Formula, Symmetry, System, Method, Remark, Result
4H-SiC, P6_3mc, "Cd on the C site, 4H polytype, hexagonal (h) C site, neutral, 2 unpaired electrons, 1e20 defects/cm³, averaged over directions", r2SCAN + T-matrix and Boltzmann transport, this method missed its lab check; leaves out scattering by the defect's spin or reorientation, lattice thermal conductivity κL at 300 K for a boundary mean free path of 20 nm 22.3 W/m-K; lattice thermal conductivity κL at 300 K for a boundary mean free path of 100 nm 42.7 W/m-K; lattice thermal conductivity κL at 300 K for a boundary mean free path of 1000 nm 64.4 W/m-K
GaN, -, "Cl in an interstitial position, charge +1, no free-carrier scattering, 1e20 defects/cm³, averaged over directions", HSE06 (partly with r2SCAN force constants) + T-matrix and Boltzmann transport, "the same calculation in r2SCAN missed its lab check on dopants that give free carriers; the defect's scattering is probably a little low; rough, as a distortion around the defect is nearly unstable", LTC at 300 K with the defect modelled as massless and altering only the interatomic force constants 62.8 W/m-K